Computed values

With r2SCAN, we obtain for LaRuGe3 (No. 107) a theoretical density of 7.62 g/cc, a signed distance to the hull of all other phases (positive above) of -41 meV per atom, an atomisation energy per atom of 5.03 eV atom⁻¹ and an electronic density of states at the Fermi level N(EF) of 0.39 per eV per atom.
Calculations on BaSrO2 (R-3m) with r2SCAN yield a theoretical density of 5.57 g/cc, a signed distance to the hull of all other phases (positive above) of 23 meV per atom and an atomisation energy per atom of 5.22 eV atom⁻¹.
Calculations on Ti6PdGe (No. 200) with r2SCAN yield a theoretical density of 6.05 g/cc, a signed distance to the hull of all other phases (positive above) of 21 meV per atom, an atomisation energy per atom of 4.91 eV atom⁻¹ and an electronic density of states at the Fermi level N(EF) of 1.07 per eV per atom.
With r2SCAN, we obtain for KScSiO4 (No. 62) a theoretical density of 3.22 g/cc, a signed distance to the hull of all other phases (positive above) of 77 meV per atom and an atomisation energy per atom of 6.06 eV atom⁻¹.
Calculations on Ca4AsBr5 (No. 12) with r2SCAN yield a theoretical density of 3.36 g/cc, a signed distance to the hull of all other phases (positive above) of 2 meV per atom and an atomisation energy per atom of 3.92 eV atom⁻¹.
Calculations on Mg8ZnN6 (No. 69) with r2SCAN yield a theoretical density of 2.33 g/cc, a signed distance to the hull of all other phases (positive above) of 145 meV per atom and an atomisation energy per atom of 3.62 eV atom⁻¹.
With r2SCAN, we obtain for FeAl6 (No. 63) a theoretical density of 3.52 g/cc, a signed distance to the hull of all other phases (positive above) of 6 meV per atom, an atomisation energy per atom of 3.87 eV atom⁻¹ and an electronic density of states at the Fermi level N(EF) of 0.33 per eV per atom. When it is measured, the density is 3.45 g/cm³ (orthorhombic).
With r2SCAN, we obtain for SrAl2Sb2O7 (R-3) a theoretical density of 4.28 g/cc, a signed distance to the hull of all other phases (positive above) of 18 meV per atom and an atomisation energy per atom of 5.37 eV atom⁻¹.